DFT-r2SCAN predicts that monoclinic K3Cu8Te2S4 in C2/m, no. 12 has a Cu 3d partial density of states at the Fermi level per eV per Cu atom of 0.24, a Te 5s partial density of states at the Fermi level per eV per Te atom of 0.006, a Te 5p partial density of states at the Fermi level per eV per Te atom of 0.50 and a S 3p partial density of states at the Fermi level per eV per S atom of 0.37.
DFT-r2SCAN predicts that orthorhombic ScZr6Zn in Amm2, no. 38 has a Sc 3d partial density of states at the Fermi level per eV per Sc atom of 1.22, a Zr 4d partial density of states at the Fermi level per eV per Zr atom of 1.22 and a Zn 3d partial density of states at the Fermi level per eV per Zn atom of 0.020.
DFT-r2SCAN predicts that MnBPO in Pmc21 has a Mn 3d partial density of states at the Fermi level per eV per Mn atom of 0.077, a B 2p partial density of states at the Fermi level per eV per B atom of 0.017, a P 3p partial density of states at the Fermi level per eV per P atom of 0.047 and an O 2p partial density of states at the Fermi level per eV per O atom of 0.018.
DFT-r2SCAN gives tetragonal Ba2AuIn4Ga3 in P-4m2, no. 115 a Ba 5d partial density of states at the Fermi level per eV per Ba atom of 0.37, an Au 5d partial density of states at the Fermi level per eV per Au atom of 0.098, an In 5s partial density of states at the Fermi level per eV per In atom of 0.055, an In 5p partial density of states at the Fermi level per eV per In atom of 0.31, a Ga 4s partial density of states at the Fermi level per eV per Ga atom of 0.041 and a Ga 4p partial density of states at the Fermi level per eV per Ga atom of 0.29.
DFT-r2SCAN gives ScZrCo2 in P4/mmm a Sc 3d partial density of states at the Fermi level per eV per Sc atom of 0.32, a Zr 4d partial density of states at the Fermi level per eV per Zr atom of 0.43 and a Co 3d partial density of states at the Fermi level per eV per Co atom of 0.15.
DFT-r2SCAN gives hexagonal CaPd3Pt2 in P6/mmm, no. 191 a Ca 3d partial density of states at the Fermi level per eV per Ca atom of 0.12, a Pd 4d partial density of states at the Fermi level per eV per Pd atom of 0.85 and a Pt 5d partial density of states at the Fermi level per eV per Pt atom of 0.70.
DFT-r2SCAN predicts that rhombohedral SrNi2In in R3m, no. 160 has a Sr 4d partial density of states at the Fermi level per eV per Sr atom of 0.21, a Ni 3d partial density of states at the Fermi level per eV per Ni atom of 0.69, an In 5s partial density of states at the Fermi level per eV per In atom of 0.035 and an In 5p partial density of states at the Fermi level per eV per In atom of 0.49.
DFT-r2SCAN predicts that ThB6 in Pm-3m has a Th 6d partial density of states at the Fermi level per eV per Th atom of 0.28, a Th 5f partial density of states at the Fermi level per eV per Th atom of 0.52 and a B 2p partial density of states at the Fermi level per eV per B atom of 0.091.
DFT-r2SCAN predicts that hexagonal Sc2In in P63/mmc, no. 194 has a Sc 3d partial density of states at the Fermi level per eV per Sc atom of 1.17, an In 5s partial density of states at the Fermi level per eV per In atom of 0.004 and an In 5p partial density of states at the Fermi level per eV per In atom of 0.13.
DFT-r2SCAN predicts that monoclinic La3AgAl3 in C2/m, no. 12 has a La 5d partial density of states at the Fermi level per eV per La atom of 0.78, a La 4f partial density of states at the Fermi level per eV per La atom of 0.095, an Ag 4d partial density of states at the Fermi level per eV per Ag atom of 0.060 and an Al 3p partial density of states at the Fermi level per eV per Al atom of 0.43.
DFT-r2SCAN predicts that orthorhombic La2Co2GaC in Immm, no. 71 has a La 5d partial density of states at the Fermi level per eV per La atom of 0.65, a La 4f partial density of states at the Fermi level per eV per La atom of 0.061, a Co 3d partial density of states at the Fermi level per eV per Co atom of 0.53, a Ga 4s partial density of states at the Fermi level per eV per Ga atom of 0.007, a Ga 4p partial density of states at the Fermi level per eV per Ga atom of 0.37 and a C 2p partial density of states at the Fermi level per eV per C atom of 0.15.
DFT-r2SCAN gives tetragonal Li4Mg2HgGa in P-4m2, no. 115 a Hg 5d partial density of states at the Fermi level per eV per Hg atom of 0.007, a Ga 4s partial density of states at the Fermi level per eV per Ga atom of 0.051 and a Ga 4p partial density of states at the Fermi level per eV per Ga atom of 0.86.
DFT-r2SCAN predicts that MnPt6Zn5 in Cmmm has a Mn 3d partial density of states at the Fermi level per eV per Mn atom of 0.21, a Pt 5d partial density of states at the Fermi level per eV per Pt atom of 0.19 and a Zn 3d partial density of states at the Fermi level per eV per Zn atom of 0.008.
DFT-r2SCAN predicts that SrCaAgSi3 in Fmmm has a Sr 4d partial density of states at the Fermi level per eV per Sr atom of 0.22, a Ca 3d partial density of states at the Fermi level per eV per Ca atom of 0.11, an Ag 4d partial density of states at the Fermi level per eV per Ag atom of 0.011 and a Si 3p partial density of states at the Fermi level per eV per Si atom of 0.12.
DFT-r2SCAN predicts that Cu2GaSe3 in Cc has a Cu 3d partial density of states at the Fermi level per eV per Cu atom of 0.55, a Ga 4s partial density of states at the Fermi level per eV per Ga atom of 0.011, a Ga 4p partial density of states at the Fermi level per eV per Ga atom of 0.045 and a Se 4p partial density of states at the Fermi level per eV per Se atom of 0.52.
DFT-r2SCAN predicts that orthorhombic Mg11Pt4In9 in Cmmm, no. 65 has a Pt 5d partial density of states at the Fermi level per eV per Pt atom of 0.17, an In 5s partial density of states at the Fermi level per eV per In atom of 0.099 and an In 5p partial density of states at the Fermi level per eV per In atom of 0.44.